Calculated properties

Within HSE06 hybrid DFT, the scandium–chlorine complex ($\mathrm{Sc_{Si}}$–$\mathrm{Cl_{C}}$) in 4H-SiC (4H polytype, charge -1, spin 1/2, on the hexagonal site of C and the quasi-cubic site of Si, about C1 symmetry, nucleus: C with 4 Si at 1.83 to 1.90 Å, 1.83 Å from the atom with the most spin) is found to have a principal ¹³C hyperfine coupling constant of smallest magnitude of 27.4 MHz, a ¹³C hyperfine tensor eigenvalue with the second-largest absolute value of 27.7 MHz, a ¹³C hyperfine tensor eigenvalue with the largest absolute value of 33.1 MHz and a core-polarization contribution to the ¹³C isotropic hyperfine coupling constant of -0.06 MHz.

The band of the rock of CH2 bonded to C and Si (mixed with the rock of CH2 bonded to two C; the lower in wavenumber of 2 such; one mode per cell) at the reacting site after the step O-H* + Si(nPr)Cl3 → O-Si(nPr)Cl2* + HCl on hydroxylated monoclinic HfO2(-111), with 2.3 terminal OH and 2.3 bridging OH per nm² (1.3 nm² cell) was studied in rev-vdW-DF2 (remark: such values missed their lab check in r2SCAN+rVV10; the product may have lower forms), where its harmonic frequency equals 690 1/cm.

Within r2SCAN meta-GGA, an O atom (bonded to 4 In; 3.82 Å from the defect) at interstitial H (charge -1; as a hydroxyl; nearest metals In at 2.6 Å, In at 2.7 Å, In at 2.7 Å, In at 2.9 Å and In at 3.5 Å) in amorphous form of In$_2$O$_3$ (remark: not checked against measurements; a learned potential made the glass; it may ionize in a larger cell; metals trap two of the electrons, and in HSE06 such forms are almost never as stable as charge +1; includes a lasting rearrangement of the glass; without the cell's charged background, about 0.2 eV higher per unit of positive charge; with the core hole its sign may differ) is found to have an initial-state O 1s core-level binding energy shift relative to the O average in the defect-free film of 0.37 eV and an O 1s BE shift (initial state only, same atom, defective minus pristine) of -0.17 eV.

the aqueous reaction HOCl + Si(OH)3(GeH3) → HCl + Si(OH)3(OGeH3) (undissociated molecules at 1 mol/L in pure water, no explicit solvent) was studied in ωB97M-V/C-PCM//B3LYP-D4 (remark: checked against only a few measurements), where its ΔG$_{rxn}$ at 25 °C equals -385.1 kJ mol⁻¹.

SiH$_3$Cl/C$_6$H$_6$-covered tetragonal MoSi$_2$(112) (Si-terminated, 1.8 C$_6$H$_6$/nm²) (A = 1.65 nm²) was studied in rev-vdW-DF2, where its adsorbate Si–H bond length equals 1.49 Å and its adsorbate Si–Cl bond length equals 2.08 Å.

a Si vacancy near the interface of a pseudomorphic Ge layer grown on Si(001) (3.4 Å into the Si from interface 1, at a site bonded to 4 Si, Fermi level at the VBM of Ge, against Si) was studied in HSE06 hybrid DFT (remark: one site in one model; not checked against measurements), where its defect formation energy E$_f$ for q = 0 equals 4.06 eV and its defect formation energy E$_f$ for q = -2 equals 3.72 eV.

As on Si's site next to S on Si's site in diamond cubic Si (Fd-3m) (charge 0, spin 1/2, about Cs symmetry, nucleus: Si with 1 S at 2.28 Å and 3 Si at 2.33 to 2.36 Å, 3.95 Å from the atom with the most spin) was studied in PBEsol on HSE06 geometries (remark: the cell is far too small for this state; the isotropic part lacks core polarization), where its isotropic hyperfine interaction with the ²⁹Si nucleus equals -16.0 MHz and its anisotropic HF interaction constant b for ²⁹Si (defined by A∥ = a + 2b) equals -6.44 MHz.

Within DD-PBE0 on HSE06 geometries, F on O's site next to Nb on Zr's site in monoclinic ZrO2 (P21/c) (charge +1, spin 1/2, on the O site with 3 Zr at a mean 2.09 Å, about C1 symmetry, nucleus: Zr with 7 O at 2.05 to 2.26 Å, 3.4 Å from the atom with the most spin) (remark: hardly checked against measurements for such a metal; the isotropic part lacks core polarization) is found to have a ⁹¹Zr anisotropic hyperfine coupling constant b (A∥ = a + 2b) of -0.63 MHz.

Within HSE06 ΔSCF on r2SCAN+rVV10 geometries, a surface N atom (bonded to 2 H and 2 Si; donating an H bond to Cl, donating 2 H bonds to O; 1.3 Å below the adsorbate-free surface's top heavy atom) beside intact adsorbed TaCl5 on OH/NH-terminated β-Si$_3$N$_4$(0001) with 6.0 OH nm⁻² and 6.0 NH nm⁻² (adsorption density 0.67 nm⁻²) (remark: its lab check passed, but had no case like this; the surface is metastable, as it has a lower form; a bond of the surface opens) is found to have a N 1s binding energy (referenced to the vacuum level of the adsorbate-free surface, calibrated to one measured line) of 405.83 eV and a N 1s CLS relative to the substrate component of 2.93 eV.

Within r2SCAN meta-GGA, an O atom (bonded to 1 In, 1 Ga and 1 Zn; 3.82 Å from the defect) at an O vacancy with one H 2.3 Å away (charge -1; as H on metal; the missing O was bonded to 3 In; the metals nearest to the vacant site are In at 1.5 Å, In at 1.9 Å, In at 2.3 Å, In at 3.1 Å and In at 3.5 Å) in amorphous In-Ga-Zn oxide (In:Ga:Zn = 10:1:1) (remark: such values missed their lab check; a learned potential made the glass; it may ionize in a larger cell; metals trap two of the electrons, and in HSE06 such forms are almost never as stable as charge +1) is found to have a nuclear quadrupole coupling constant C_Q of ¹⁷O of 5.06 MHz and an EFG asymmetry parameter η of 0.29.

Magnesium-site silver in normal spinel MgAl$_2$O$_4$ was studied in r2SCAN with HSE06 band edges (remark: such peaks were too low in GaN; this method missed its lab check on levels), where its E$_{em}$ (radiative e⁻ capture, initial charge 0) equals 3.31 eV.

gaseous Ir(C2H4)(CO) (name: carbonyl(ethylene)iridium) was studied in binary-encounter-Bethe (BEB) theory on G0W0 levels//ωB97X-D3(BJ) (remark: not checked against measurements), where its total electron-impact ionization cross section Q$_{ion}$(50 eV) equals 15.9 Å², its total electron-impact ionization cross section Q$_{ion}$(70 eV) equals 16.6 Å², its total electron-impact ionization cross section Q$_{ion}$(100 eV) equals 16.1 Å², its total electron-impact ionization cross section Q$_{ion}$(200 eV) equals 12.9 Å², its total electron-impact ionization cross section Q$_{ion}$(500 eV) equals 7.63 Å² and its total electron-impact ionization cross section Q$_{ion}$(1000 eV) equals 4.64 Å².

The band of the Ga-O stretch of OH bonded to Ga (mixed with the bend of OH bonded to two Zn; the lower in wavenumber of 2 such; 2 modes per cell) at the reacting site before the step O-H* + AlMe3 → O-AlMe2* + CH4 on amorphous InGaZnO4 with 6.9 OH per nm² (1.2 nm² cell) was studied in DFT (PBEsol) (remark: one small patch, and a learned potential made the glass), where its average bond length for the stretching mode equals 1.829 Å.

Within r2SCAN+rVV10//rev-vdW-DF2, *CH$_3$CH$_2$I → *CH$_3$CHI + *H on N(CH$_3$)$_2$*-precovered Mo(110), 4.5 N(CH$_3$)$_2$* nm⁻² (A = 1.12 nm²) (remark: the same calculation in rev-vdW-DF2 missed its lab check on clean surfaces' barriers; the program warned about an electronic state; the layer rearranges into a higher form than its reference, and a lower one may exist; a reactant or product has no intact minimum; further bonds break past the saddle) is found to have a barrier height from the adsorbed reactant to the transition state of 1.86 eV.

Within r2SCAN-D4//ωB97X-D3(BJ), gaseous As(OH)(OiPr)2 (name: hydroxydiisopropoxyarsine) (remark: not checked against measurements) is found to have an IP_vert of 9.11 eV, a first adiabatic ionization energy of 8.55 eV, an adiabatic electron affinity EA_ad (anion fragments into a weakly bound complex) of 0.52 eV and a vertical detachment energy of the anion (weakly bound fragments) of 1.80 eV.

Within r2SCAN ΔSCF, the zirconium–hafnium complex ($\mathrm{Zr_{Al}}$–$\mathrm{Hf_{Al}}$) in alpha-Al$_2$O$_3$ (charge 0, atom: Zr with 6 O at 2.08 to 2.19 Å and 1 Hf at 2.60 Å, part of the defect) (remark: such values missed their lab check, which had only other elements; less sure, as charge may have moved towards the hole) is found to have a Zr 3d XPS chemical shift vs. Zr on the Al site (q = +1) of -3.49 eV and a Zr 3d XPS shift due to final-state effects (referenced to zirconium substituting for aluminum in the +1 charge state) of -0.51 eV.

Within r2SCAN+rVV10, a single Ti adatom on Ti(0001) with 3% in-plane biaxial tension (remark: not checked against measurements) is found to have a minimum activation energy for surface diffusion by hopping of 0.236 eV.

The bromine interstitial in tetragonal TiAlN$_2$ (I4$_1$/amd, #141) (Br at its most stable position, relative to Br$_2$ gas) was studied in RPBE on rescaled r2SCAN geometries (remark: not checked against measurements; the small cell strains the interstitial, raising its energy), where its heat of solution without zero-point correction equals 9.52 eV and its impurity solution energy after r2SCAN zero-point correction equals 9.56 eV.

An O atom (bonded to 1 In and 2 Ga; to 2 In and 1 Ga without the defect; 3.00 Å from the defect) at an O vacancy holding two H (charge 0; as two H on metals; the missing O was bonded to 1 In, 2 Ga and 1 Zn; nearest metals Ga at 2.0 Å, Ga at 2.2 Å, In at 2.3 Å, Zn at 2.8 Å and Ga at 3.4 Å) in amorphous In-Ga-Zn oxide (In:Ga:Zn = 2:3:1) was studied in r2SCAN meta-GGA (remark: such values missed their lab check; a learned potential made the glass), where its nuclear quadrupole coupling constant C_Q of ¹⁷O equals -3.60 MHz and its EFG asymmetry parameter η equals 0.58.

the aqueous conversion of [Sc(C3H2O4)2(H2O)2]⁻ (octahedral, singlet, ligand bound by 4 carboxyl O) to [Sc(C3H2O4)2(H2O)3]⁻ (pentagonal bipyramidal, singlet, ligand bound by 4 carboxyl O) (balanced by liquid water; ligand, in any protonation state: malonate) was studied in r2SCAN-D4/SMD//B3LYP-D4 with no outer waters (remark: not checked against measurements), where its Gibbs energy change under standard-state conditions at 25 °C equals 23.0 kJ mol⁻¹.

Within LAK on r2SCAN geometries, a Zn atom (bonded to 4 O; 3.31 Å from the defect) at an O vacancy holding two H (charge 0; as two H on metals; the missing O was bonded to 2 In and 2 Zn; nearest metals Zn at 1.9 Å, In at 2.2 Å, In at 2.5 Å, Zn at 2.7 Å and Zn at 3.6 Å) in amorphous oxide of In and Zn in the atomic ratio 1:5 (remark: such values missed their lab check; a learned potential made the glass) is found to have a ⁶⁷Zn quadrupolar coupling constant C_Q of -18.8 MHz.

A Ga atom (bonded to 5 O at 1.83 to 2.19 Å) in amorphous oxide of Ga and Zn in the atomic ratio 5:1 (defect-free quenched configuration #4) was studied in LAK on r2SCAN geometries (remark: such values missed their lab check; a learned potential made the glass), where its ⁷¹Ga quadrupolar coupling constant C_Q equals 19.9 MHz.

Within r2SCAN-D4//ωB97X-D3(BJ), gaseous NiH(dmamp)⁺ (doublet, cation of: (1-dimethylamino-2-methyl-2-propoxo)hydridonickel) is found to have an electronic energy difference E(quartet) − E(doublet) of 0.41 eV.

a shorted capacitor of polar (Pca21) Hf0.5Zr0.5O2 (111) between Pt(111) electrodes (6 cation planes thick, ordered alloy, fcc Pt strained to fit the film, abrupt single-domain model, polarization counted from cubic fluorite, with 1/2 O added for each outermost cation at its top interface, polarized toward the top interface) was studied in RPBE on r2SCAN+rVV10 geometries (remark: not checked against measurements; an electrode reconstructed; the film became distorted at an interface), where its electric field across the film thickness (negative when opposing the polarisation) equals 5.9 MV/cm.

The reaction Si-Si + H2S → Si-SH + H-Si of one molecule with one Si-Si bond in hydrogenated a-Si containing 10 atomic percent hydrogen (represented by H$_{12}$Si$_{108}$) (at one 2.35 Å bond picked for a low transition state, with the attacked Si bonded to 4 Si, and the leaving Si to 4 Si at angles of 99°, 104° and 119° to the bond, with the molecule beside it, before it reacts) was studied in r2SCAN+rVV10 (remark: a learned potential made the glass), where its Si···Si separation between the attacked centre and the departing atom equals 2.35 Å, its separation between the Si under attack and the incoming molecule's S equals 2.41 Å, its d(S_molecule–H_transferred) equals 1.36 Å and its leaving Si–transferred H separation equals 3.18 Å.

Within RPBE//rev-vdW-DF2, the reaction H2* → 2 H* on Al-terminated θ-CuAl2(001) precovered with 4.8 N(CH3)2 per nm² (A = 1.46 nm²) (remark: the surface itself rearranges; the search may have missed a lower arrangement of the layer) is found to have a barrier height from the adsorbed reactant to the transition state of 1.21 eV, an E$_a$ of the reverse step, with the products adsorbed apart as the reference of 0.88 eV, a saddle-point energy with respect to the gaseous reactant of 1.22 eV and a coverage-induced shift of the transition-state energy from its clean-surface value, both relative to the gas phase of 0.48 eV.

Si-O bond breaking by HF$_2$⁻(aq) in SiO$_2$ modeled as a SiF$_3$-OSiH$_3$ cluster (extra explicit waters: 3, etchant: 1 M, mechanism: associative) was studied in DLPNO-CCSD(T)/CBS//B3LYP-D4 plus ωB97M-V/SMD solvation (remark: this method missed its lab check), where its free energy of activation ΔG$_{act}$ (25 °C, max. rise from reactants or any prior minimum) equals 24.0 kJ mol⁻¹ and its log10 of the Eyring rate constant per bond (s⁻¹) at 25 °C and 1 M etchant equals 8.6.

a free-standing (101) film of 6 cation layers cut from tetragonal (P42/nmc) Hf0.5Zr0.5O2 (indexed on a 3.6 × 3.6 × 5.2 Å cell, Hf and Zr in alternate planes, bare, doped with 2 Gd for Hf and 1 O vacancy per 45 Å² cell, dopants in the second cation layer) was studied in r2SCAN+rVV10 (remark: not checked against measurements), where its dopant-induced mean bond-vector change of cation layer 1 (layers counted from the face near the dopants) equals 0.52 Å, its dopant-induced mean bond-vector change of cation layer 2 (layers counted from the face near the dopants) equals 0.33 Å, its dopant-induced mean bond-vector change of cation layer 3 (layers counted from the face near the dopants) equals 0.13 Å, its dopant-induced mean bond-vector change of cation layer 4 (layers counted from the face near the dopants) equals 0.06 Å, its dopant-induced mean bond-vector change of cation layer 5 (layers counted from the face near the dopants) equals 0.03 Å and its dopant-induced mean bond-vector change of cation layer 6 (layers counted from the face near the dopants) equals 0.02 Å.

Within r2SCAN meta-GGA, the magnesium–cadmium complex ($\mathrm{Mg_{Ga}}$–$\mathrm{Cd_{Ga}}$) in wurtzite GaN (P6$_3$mc, #186) (total magnetic moment 2 μB for q = 0 and 1 μB for q = -1) (remark: such values missed their lab check) is found to have an emission linewidth at 0 K for electron capture by the 0 charge state of 0.28 eV.

Within optB88-vdW on rev-vdW-DF2 geometries, an ordered monolayer of the sulfonic acid C8H18O3S (R-SO3H → RSO3* + ½ H2, R = octyl) on clean TiN(100) surface (remark: this kind of calculation missed its lab check) is found to have a molecular areal density of lowest energy per molecule (candidates 3.2, 3.74 and 4.48) of 3.20 molecules/nm².

Mn_Al at the Σ5(210)[001] STGB in NiAl (CsCl structure) (number of solute atoms per unit GB area = 2.73 nm⁻²) was studied in PBEsol + Landauer transport (remark: the same calculation in r2SCAN missed its lab check on pure metals' clean boundaries; what a magnetic solute adds depends strongly on the functional; may not be converged), where its change in specific resistance relative to the clean grain boundary equals 0.139 fΩ m², its area-specific resistance equals 0.922 fΩ m², its average electron reflection coefficient equals 48.5 % and its G/A (Landauer) equals 0.5263 ×10¹⁵ S/m².

a Si dangling bond (backed by three C) near the interface of SiO2 on the polar faces of 4H-SiC (0.8 Å into the 4H-SiC from interface 1, the Si face, (0001), of 4H-SiC against SiO2, total charge +1, reaction: Si-F → bare Si + F in a nearby bond) was studied in HISS (remark: one path at one site in one model; the bonds that change differ from those named; an end point may not be fully relaxed; not checked against measurements), where its reverse barrier equals 2.05 eV.